crystal & system & functional & remark & quadrupole coupling C_Q of ¹⁷O [MHz] \\
\hline
amorphous form of InGaZnO4 & O atom (bonded to 1 Ga and 3 Zn; 2.26 Å from the defect) at an O vacancy (charge +2; the missing O was bonded to 1 In, 1 Ga and 2 Zn; nearest metals Ga at 2.0 Å, Zn at 2.1 Å, Zn at 2.2 Å, In at 2.4 Å and Ga at 3.5 Å) & LAK on r2SCAN geometries & such values missed their lab check; a learned potential made the glass & -3.16 \\
amorphous 3:1:2 indium-gallium-zinc oxide & O atom (bonded to 1 In, 1 Ga and 1 Zn at 1.82 to 2.25 Å), defect-free, quenched sample 4 & HSE06 on r2SCAN geometries & such values missed their lab check; a learned potential made the glass & 5.38 \\